Calculated properties

Calculations on an In atom (bonded to 6 O; 3.36 Å from the defect) at an O vacancy holding two H (charge 0; as two H on metals; the missing O was bonded to 1 In and 2 Zn; nearest metals Zn at 2.0 Å, In at 2.0 Å, Zn at 2.3 Å, In at 3.2 Å and Ga at 3.5 Å) in amorphous In-Ga-Zn oxide (In:Ga:Zn = 3:1:2) with LAK on r²SCAN geometries (remark: such values missed their lab check, which had only other elements; a learned potential made the glass) yield a ¹¹⁵In quadrupolar coupling constant C_Q of -109 MHz.
With HSE06 on r²SCAN geometries, we obtain for an In atom (bonded to 6 O; 3.75 Å from the defect) at an O vacancy holding one H (charge -1; as H on metal; the missing O was bonded to 3 In; nearest metals In at 1.7 Å, In at 1.9 Å, In at 2.3 Å, Zn at 3.0 Å and In at 3.8 Å) in amorphous In-Zn oxide (In:Zn = 5:1) (remark: such values missed their lab check, which had only other elements; a learned potential made the glass; it may ionize in a larger cell; metals trap two of the electrons, and in HSE06 such forms are almost never as stable as charge +1) a ¹¹⁵In quadrupolar coupling constant C_Q of 213 MHz.
Calculations on an In atom (bonded to 6 O; to 5 O without the defect; 2.51 Å from the defect) at interstitial H (charge -1; as a hydroxyl; nearest metals In at 2.4 Å, Ga at 2.5 Å, In at 2.5 Å, In at 2.6 Å and Zn at 2.7 Å) in a-InGaZnO (In:Ga:Zn = 4:1:1) with HSE06 on r²SCAN geometries (remark: such values missed their lab check, which had only other elements; a learned potential made the glass; it may ionize in a larger cell; metals trap two of the electrons, and in HSE06 such forms are almost never as stable as charge +1; includes a lasting rearrangement of the glass) yield a ¹¹⁵In quadrupolar coupling constant C_Q of -274 MHz.
With LAK on r²SCAN geometries, we obtain for an In atom (bonded to 5 O; 3.38 Å from the defect) at an O vacancy holding two H (charge 0; as two H on metals; the missing O was bonded to 4 Zn; nearest metals Zn at 1.9 Å, Zn at 1.9 Å, Zn at 2.3 Å, Zn at 2.4 Å and Zn at 3.1 Å) in amorphous indium zinc oxide with an atomic In:Zn ratio of 1:5 (remark: such values missed their lab check, which had only other elements; a learned potential made the glass) a ¹¹⁵In quadrupolar coupling constant C_Q of -153 MHz.
With HSE06 on r²SCAN geometries, we obtain for an In atom (bonded to 5 O at 2.08 to 2.29 Å) in amorphous indium zinc oxide with an atomic In:Zn ratio of 2:1 (defect-free quenched configuration #4) (remark: such values missed their lab check, which had only other elements; a learned potential made the glass) a ¹¹⁵In quadrupolar coupling constant C_Q of -293 MHz.
With r2SCAN, we obtain for an In atom (with a share of the trapped electrons; neighbours O at 2.13, 2.18, 2.23, 2.25 and 2.55 Å; nearest metal In at 2.86 Å; 4.11 Å from the defect) at an O vacancy holding one H (charge -1; as H on metal; the missing O was bonded to 3 Ga; nearest metals Ga at 1.9 Å, Ga at 2.1 Å, Ga at 2.4 Å, Ga at 2.7 Å and Ga at 3.4 Å) in amorphous In-Ga oxide (In:Ga = 1:2) (remark: such values missed their lab check, which had only other elements; a learned potential made the glass; it may ionize in a larger cell; metals trap two of the electrons, and in HSE06 such forms are almost never as stable as charge +1) a ¹¹⁵In quadrupolar coupling constant C_Q of 317 MHz and an asymmetry ηQ of the quadrupole coupling tensor of 0.18.
Calculations on an In atom (bonded to 5 O at 2.06 to 2.28 Å) in a-InGaZnO (In:Ga:Zn = 10:1:1) (defect-free quenched configuration #7) with HSE06 on r²SCAN geometries (remark: such values missed their lab check, which had only other elements; a learned potential made the glass) yield a ¹¹⁵In quadrupolar coupling constant C_Q of 231 MHz.
Calculations on an In atom (bonded to 5 O; 3.76 Å from the defect) at an O vacancy holding two H (charge 0; as two H on metals; the missing O was bonded to 2 In and 2 Zn; nearest metals In at 2.1 Å, Zn at 2.3 Å, In at 2.4 Å, Zn at 2.6 Å and Zn at 3.7 Å) in amorphous In-Ga-Zn oxide (In:Ga:Zn = 5:1:3) with r2SCAN (remark: such values missed their lab check, which had only other elements; a learned potential made the glass) yield a ¹¹⁵In quadrupolar coupling constant C_Q of 167 MHz and an asymmetry ηQ of the quadrupole coupling tensor of 0.86.
Calculations on an In atom (bonded to 6 O; 2.61 Å from the defect) at interstitial H (charge -1; as a hydroxyl; nearest metals In at 2.6 Å, In at 2.7 Å, In at 2.7 Å, In at 2.8 Å and In at 2.9 Å) in amorphous form of In₂O₃ with r2SCAN (remark: such values missed their lab check, which had only other elements; a learned potential made the glass; it may ionize in a larger cell; metals trap two of the electrons, and in HSE06 such forms are almost never as stable as charge +1; includes a lasting rearrangement of the glass) yield a ¹¹⁵In quadrupolar coupling constant C_Q of 241 MHz and an asymmetry ηQ of the quadrupole coupling tensor of 0.42.
Calculations on an In atom (bonded to 6 O; 2.74 Å from the defect) at interstitial H (charge -1; as a hydroxyl; nearest metals Zn at 2.3 Å, Zn at 2.5 Å, Zn at 2.7 Å, In at 2.7 Å and In at 2.7 Å) in amorphous indium zinc oxide with an atomic In:Zn ratio of 1:3 with HSE06 on r²SCAN geometries (remark: such values missed their lab check, which had only other elements; a learned potential made the glass; it may ionize in a larger cell; metals trap two of the electrons, and in HSE06 such forms are almost never as stable as charge +1) yield a ¹¹⁵In quadrupolar coupling constant C_Q of 189 MHz.
With LAK on r²SCAN geometries, we obtain for an In atom (neighbours O at 2.05, 2.06, 2.07, 2.09 and 2.52 Å; nearest metal Zn at 3.18 Å; 2.58 Å from the defect) at interstitial H (charge +1; as a hydroxyl; nearest metals In at 2.6 Å, In at 2.7 Å, In at 2.8 Å, In at 2.9 Å and Ga at 3.1 Å) in a-InGaZnO (In:Ga:Zn = 4:2:3) (remark: such values missed their lab check, which had only other elements; a learned potential made the glass) a ¹¹⁵In quadrupolar coupling constant C_Q of 160 MHz and an asymmetry ηQ of the quadrupole coupling tensor of 0.25.
Calculations on an In atom (bonded to 5 O; 3.91 Å from the defect) at an O vacancy holding one H (charge -1; as H on metal; the missing O was bonded to 1 In and 2 Ga; nearest metals Ga at 1.8 Å, In at 2.4 Å, Ga at 2.8 Å, In at 3.4 Å and Ga at 3.5 Å) in amorphous In-Ga-Zn oxide (In:Ga:Zn = 3:2:1) with r2SCAN (remark: such values missed their lab check, which had only other elements; a learned potential made the glass; it may ionize in a larger cell; metals trap two of the electrons, and in HSE06 such forms are almost never as stable as charge +1) yield a ¹¹⁵In quadrupolar coupling constant C_Q of 240 MHz and an asymmetry ηQ of the quadrupole coupling tensor of 0.26.
Calculations on an In atom (bonded to 5 O; 3.63 Å from the defect) at interstitial H (charge +1; as a hydroxyl; nearest metals In at 2.5 Å, Zn at 2.5 Å, Zn at 2.5 Å, Ga at 2.8 Å and Zn at 3.1 Å) in amorphous form of InGaZnO₄ with r2SCAN (remark: such values missed their lab check, which had only other elements; a learned potential made the glass) yield a ¹¹⁵In quadrupolar coupling constant C_Q of -182 MHz and an asymmetry ηQ of the quadrupole coupling tensor of 0.55.
With r2SCAN, we obtain for an In atom (bonded to 5 O at 2.00 to 2.39 Å) in amorphous indium gallium oxide with an atomic In:Ga ratio of 2:1 (defect-free quenched configuration #4) (remark: such values missed their lab check, which had only other elements; a learned potential made the glass) a ¹¹⁵In quadrupolar coupling constant C_Q of 315 MHz and an asymmetry ηQ of the quadrupole coupling tensor of 0.45.
Calculations on an In atom (bonded to 6 O; 3.55 Å from the defect) at interstitial H (charge -1; as a hydroxyl; nearest metals Ga at 2.5 Å, In at 2.7 Å, Ga at 2.9 Å, In at 2.9 Å and Ga at 3.1 Å) in a-InGaZnO (In:Ga:Zn = 2:3:1) with r2SCAN (remark: such values missed their lab check, which had only other elements; a learned potential made the glass; metals trap two of the electrons, and in HSE06 such forms are almost never as stable as charge +1) yield a ¹¹⁵In quadrupolar coupling constant C_Q of -310 MHz and an asymmetry ηQ of the quadrupole coupling tensor of 0.54.
With r2SCAN, we obtain for an In atom (bonded to 5 O and 1 H; to 5 O without the defect; 2.31 Å from the defect) at an O vacancy with one H 2.6 Å away (charge -1; as H on metal; the missing O was bonded to 3 In; the metals nearest to the vacant site are In at 1.6 Å, In at 2.2 Å, In at 2.5 Å, In at 2.8 Å and Ga at 3.0 Å) in amorphous indium gallium oxide with an atomic In:Ga ratio of 3:1 (remark: such values missed their lab check, which had only other elements; a learned potential made the glass; it may ionize in a larger cell; metals trap two of the electrons, and in HSE06 such forms are almost never as stable as charge +1) a ¹¹⁵In quadrupolar coupling constant C_Q of 297 MHz and an asymmetry ηQ of the quadrupole coupling tensor of 0.75.